Calculated properties

compound & case & method & remark & forward barrier height [eV] & energy of the transition state relative to the final state [eV] & energy difference between final and initial states, E_f − Ei [eV] \\
\hline
near-interface Si dangling-bond defect backed by one Si and two O in SiO2 on Si(001) (model 2) & 0.9 Å into the amorphous SiO2 from interface 1, total charge 0, reaction: Si-H + H′2 → Si-H′ + HH′ & r2SCAN meta-GGA & one path at one site in one model; the same calculation in HSE06 missed its lab check & 2.24 & 2.35 & -0.11 \\